Calculated properties

According to r2SCAN+rVV10+SOC, the (110) surface plane of TaPtZn₂ [P4mm] (8.0 Å film) has a density of states within about 0.2 eV of the Fermi energy of 0.493 states/eV per atom. At the PBEsol level, the (101̄0) surface plane of Sc₂Hf₃N₄ [P3̄m1] (5.5 Å film) shows a density of states within about 0.2 eV of the Fermi energy of 0.742 states/eV per atom. At the r2SCAN+rVV10 level, the (112̄0) surface plane of TiPdGe [P6̄m2] (8.5 Å film) shows a density of states within about 0.2 eV of the Fermi energy of 0.703 states/eV per atom. At the BLYP level, the (101) surface of Y2ScAu2 [P4/mbm] (11.8 Å film) shows a density of states within about 0.2 eV of the Fermi energy of 1.298 states/eV per atom. According to HSEsol, the (101̄0) surface plane of Ag₅Al [P6̄2m] (8.6 Å film) (remark: doubtful) has a density of states within about 0.2 eV of the Fermi energy of 0.260 states/eV per atom. According to LDA, the (110) surface plane of FePd₂Cu [P4/mmm] (7.7 Å film) has a density of states within about 0.2 eV of the Fermi energy of 0.813 states/eV per atom and a highest spin moment of any atom of 3.096 μB. According to LDA, the (110) surface of Co5Ga4Al [P4/mmm] (6.0 Å film) has a density of states within about 0.2 eV of the Fermi energy of 0.937 states/eV per atom. At the PBEsol level, a (010) film of Pt5In (about 12 Å thick, with Ag for the outermost Pt) shows a density of states within about 0.2 eV of the Fermi energy of 0.539 states/eV per atom.